{"formula": "gaseous MgH(OH)", "case": "name: hydrido(hydroxo)magnesium", "xc": "B2GP-PLYP-D3(BJ)//ωB97X-D3(BJ)", "remark": "not checked against measurements", "vertical IP [eV]": 10.56, "adiabatic ionization potential with rearrangement of the cation [eV]": 7.21, "EA (adiabatic) [eV]": 0.13, "first VDE of the corresponding monoanion [eV]": 0.65}
{"formula": "gaseous SeH(OtBu)", "case": "name: (tert-butoxo)hydridoselenium", "xc": "CCSD(T)//ωB97X-D3(BJ)", "remark": "not checked against measurements", "vertical IP [eV]": 8.87, "EA (adiabatic) [eV]": 0.58, "first VDE of the corresponding monoanion [eV]": 2.17}
{"formula": "gaseous InMe(iBu)", "case": "name: isobutyl(methyl)indium", "xc": "B2GP-PLYP-D3(BJ)//ωB97X-D3(BJ)", "remark": "not checked against measurements", "vertical IP [eV]": 6.46, "ionization energy (adiabatic) [eV]": 5.51, "E(neutral) − E(anion) with both at the neutral equilibrium geometry [eV]": 0.74, "EA (adiabatic) [eV]": 1.30, "first VDE of the corresponding monoanion [eV]": 1.54}
{"formula": "gaseous AgMe", "case": "name: methylsilver", "xc": "r2SCAN-D4//ωB97X-D3(BJ)", "remark": "not checked against measurements", "vertical IP [eV]": 8.50, "ionization energy (adiabatic) [eV]": 8.26, "E(neutral) − E(anion) with both at the neutral equilibrium geometry [eV]": 0.52, "EA (adiabatic) [eV]": 0.58, "first VDE of the corresponding monoanion [eV]": 0.60}